Calculated properties

crystal & space group & method & hardness (Vickers, empirical estimate) [GPa] & polycrystalline longitudinal elastic wave velocity v$_{l}$ [km/s] & polycrystalline transverse sound velocity [km/s] & θ$_{D}$^el [K] & experiment \\
\hline
diamond-cubic Ge & Fd-3m & DFT (LDA) & 7.554 & 5.042 & 3.037 & 355.6 & microindentation hardness 7.8 GPa, longitudinal speed of sound 5.32 km/s, transverse speed of sound 3.26 km/s, Debye temperature 360 K (3-layer polytype, calorimetric, fitted where Cm = half of 3R) \\